DFT (r2SCAN) run on NbSi2 (P6222), W migration by the interstitial mechanism finished: W magnetic moment at the saddle point = 0 μB, defect relaxation volume in the saddle-point configuration = 23.2 Å³, shortest W-Si interatomic distance at the saddle point = 2.33 Å, shortest W-Nb interatomic distance at the saddle point = 2.54 Å